Within HSE06+D3(BJ), the neutral Sn vacancy (VSn) (site 4 of 5) in Mg₃Sn₅O₈ (Pm) (32-atom supercell) is found to have a calculated largest gap near EF of 1.754 eV and a calculated highest occupied to lowest unoccupied eigenvalue gap of 0.000 eV. Experiment gives undoped BeO (P63mc) a band gap of 10.5 eV. A silver-for-beryllium substitution in bromellite (beryllium oxide) (1-in-18 replacement) was studied in DFT-HSE06, where its calculated largest gap near EF equals 5.752 eV, its calculated highest occupied to lowest unoccupied eigenvalue gap equals 0.000 eV, its cell spin magnetic moment equals 1 μB and its highest spin magnetic moment among all atomic sites equals 0.365 μB.